Calculated properties

r2SCAN+rVV10 gives the reaction O-H* + GaMe3 → O-GaMe2* + CH4 (first ligand exchange) on OH/H-terminated Si(100)-(2×1), one of each per dimer, with all OH groups on the same side of the dimer row (periodic surface cell, 1.18 nm²) a r(Ga-O), bond formed, in the product geometry of 1.86 Å.
r2SCAN+rVV10 gives the reaction O-H* + GaEt3 → O-GaEt2* + C2H6 (first ligand exchange) on hydroxylated rutile SnO$_{2}$(110) with 4.7 terminal OH and 4.7 μ-OH per nm² (periodic surface cell, 1.29 nm²) (remark: other bonds change too; sensitive to the slab's thickness) a r(Ga-O), bond formed, in the product geometry of 1.95 Å.
r2SCAN+rVV10 gives the reaction O-H* + O-GaEt2* → (O)2GaEt* + C2H6 (later ligand exchange; following O-H* + GaEt3 → O-GaEt2* + C2H6; the grafted Ga is bonded to one O and one OH of the surface) on hydroxylated β-Ga$_{2}$O$_{3}$ substrate, (010) face, OH site density 5.8 nm^-2 (terminal) and 5.8 nm^-2 (bridging) (periodic surface cell, 1.37 nm²) a r(Ga-O), bond formed, in the product geometry of 1.95 Å.